Calculated properties

alpha-alumina, Zn–Ga complex (Zn(Al)–Ga(Al)), charge +1, spin 1, about C1 symmetry, nucleus: Al with 6 O at 1.83 to 1.99 Å, 1.89 Å from the atom with the most spin by DD-PBE0 on HSE06 geometries (remark: HSE06, which gave the structure, may spread the hole too far; the isotropic part lacks core polarization) => isotropic hyperfine parameter a for ²⁷Al -12.3 MHz, ²⁷Al anisotropic hyperfine constant b (A∥ = a + 2b) 0.64 MHz
the reactant complex of the gas-phase ligand exchange AlH2(CH3) + BH3 → AlH3 + BH2CH3, singlet by ωB97X-D3(BJ) => d(Al–C) for the bond broken by the reaction 1.94 Å, MBO(Al–C) for the bond broken during the reaction 1.13, d(B–H) for the bond broken by the reaction 1.28 Å, MBO(B–H) for the bond broken during the reaction 0.54, r(Al–H) for the bond made in the reaction 1.76 Å, Al–H Mayer BO (bond made in the reaction) 0.42
thermal ALD of Rh on Rh(100) from Rh(CH2CHCH2)(CO)2, then O2, doses: 10 Pa for 2 s then 100 Pa for 10 s, with 5 s purges by a mean-field microkinetic model on rev-vdW-DF2 (worse than guessing on published processes) (remark: this model missed its lab check; the model has no sink for the precursor's carbon, so any that stays limits growth; no sign that the precursor is stable; saturation is unsure, as dense layers rebuild the surface; the precursor may go on decomposing, so the real window may end far lower; the film may be impure) => upper edge of the ALD window within the scanned range of 50 to 400 °C 400 °C
gaseous SbH2(SiMe3), name: dihydrido(trimethylsilyl)antimony by binary-encounter-Bethe (BEB) theory on G0W0 levels//ωB97X-D3(BJ) (remark: this method missed its lab check) => peak total electron-impact ionisation cross-section 19.3 Å²
magnesium oxide (MgO), Os atom occupying a Mg lattice site, μ_tot(q = +3) = 3 μB, μ_tot(q = +2) = 2 μB by DD-r2SCAN (remark: the carrier changes its orbital on the way; such barriers missed their lab check, and real ones can be far lower) => classical barrier to hole trapping by the defect in charge state +2, from configuration-coordinate curves 0.31 eV, Marcus activation energy for hole capture by the defect in charge state +2 0.29 eV
platinum adatom on a single layer of GaS in vacuum, with no substrate by rev-vdW-DF2 => thermodynamically stable charge state with the Fermi level at mid-gap 0.00 e
single O vacancy near where Al2O3 meets the As-terminated (001) face of In0.5Ga0.5As, a-Al2O3, 5.2 Å from interface 1 = upper As-terminated In0.5Ga0.5As(001) surface in contact with Al2O3 by HISS (remark: one site in one model; one charge is only metastable; the glass itself may hold the carrier; the same calculation in HSE06 missed its lab check) => +1/0 CTL relative to the In0.5Ga0.5As VBM 1.03 eV
oxygen vacancy (V_O) in the vicinity of the Al2O3/Si(001) interface, lower Si(001)/Al2O3 interface (no. 2), 0.5 Å into the amorphous Al2O3, site bonded to 1 Al + 1 Si by HSE06 (remark: one site in one model; a metastable level; includes a wider rearrangement of the stack; not converged with the cell's size; a lower structure may be missing; this method missed its lab check; includes rebonding) => vertical (Franck–Condon) transition level from charge state +2 to +1, above EV of Si 1.02 eV, structural relaxation energy after vertical charging, q = +2 to q = +1 0.51 eV, vertical (Franck–Condon) transition level from charge state +1 to +2, above EV of Si 0.03 eV, structural relaxation energy after vertical charging, q = +1 to q = +2 0.49 eV, ΔQ (+2/+1) 5.6 amu^½ Å